Computed values

| formula | symmetry | system | method | transverse strain (along [2-1-10], at 1% tensile strain) [%] | transverse strain (along [2-1-10], at 2.5% tensile strain) [%] | transverse strain (along [2-1-10], at 5% tensile strain) [%] | transverse strain (along [2-1-10], at 7.5% tensile strain) [%] | transverse strain (along [2-1-10], at 10% tensile strain) [%] | transverse strain (along [2-1-10], at 12.5% tensile strain) [%] |
|---|---|---|---|---|---|---|---|---|---|
| gallium(III) nitride | P6$_{3}$mc, no. 186 | ordered alloy with Al substituting for 1 of 2 Ga atoms, wurtzite structure, neutral GaAlN2 cell of symmetry P3m1, Al fills whole (0001) planes, in tension along [0001], other stresses relaxed | r2SCAN meta-GGA | -0.2 | -0.4 | -0.8 | -1.0 | -1.2 | -1.3 |